Computed values

Formula; Symmetry; Functional; Remark; Formation enthalpy [eV atom⁻¹]; observed
B2Al3P4As; R3m, #160; r²SCAN; -; -0.29; -
Ta2AsP; Imm2, #44; r²SCAN; -; -0.81; -
Mn6IrPt; P-6m2, #187; PET-OMat-S (machine-learned potential); -; -0.20; -
Ta3Nb3Br16; Cm; rSCAN; doubtful: it includes the strain energy of another functional's geometry; -1.17; -
IrPdSi2; Pmn21; SCAN; doubtful: it includes the strain energy of another functional's geometry; -0.70; -
IrCoNiSi6; Imm2; PBE; doubtful: it includes the strain energy of another functional's geometry; -0.45; -
Au2PdIn; Pmmm, #47; rev-vdW-DF2; -; -0.27; -
Mo4STe7; Cm, #8; PET-OMat-S (machine-learned potential); doubtful: it includes the strain energy of another functional's geometry; -0.33; -
PdAu7; Fm-3m; PET-OMat-S (machine-learned potential); -; -0.05; -
Ta2O5; Pmm2, #25; LDA; -; -3.21; Ta2O5 (β): formation enthalpy -489 kcal/mol, or -3.029 eV/atom (powder, 298.15 K, combustion bomb calorimetry)
W3MoS8; P-6m2, #187; TPSS; doubtful: it includes the strain energy of another functional's geometry; -0.80; -
B2 ScCd; -; PBEsol; -; -0.33; -
V2Se3Te; Pmn21, #31; LDA; doubtful: it includes the strain energy of another functional's geometry; -0.63; -
YAg2GaH8; I-4; PET-MAD-S 1.6 (machine-learned potential); -; 0.02; -
Si2CGe; R3m; PET-MAD-S 1.6 (machine-learned potential); -; 0.33; -
GeO2; C2/c, #15; rSCAN; doubtful: it includes the strain energy of another functional's geometry; -1.70; GeO2 (phase not stated): formation enthalpy -551 kJ/mol, or -1.9 eV/atom (298 K)